compound & system & theory & remark & O 1s binding energy shift without final-state effects, relative to the O average in the defect-free film [eV] & initial-state O 1s core-level binding energy shift relative to the same atom in the defect-free structure [eV] \\
\hline
amorphous InGaZnO4 (cooled at 3 K/ps) & O atom (bonded to 2 In and 1 Zn; 3.45 Å from the defect) at an O vacancy (charge +2; the missing O was bonded to 1 In, 1 Ga and 2 Zn; nearest metals Zn at 2.1 Å, Zn at 2.3 Å, In at 2.5 Å, Zn at 3.0 Å and Ga at 3.1 Å) & r2SCAN & not checked against measurements; a learned potential made the glass; includes a lasting rearrangement of the glass; without the cell's charged background, about 0.2 eV higher per unit of positive charge; with the core hole its sign may differ & -0.52 & -0.10 \\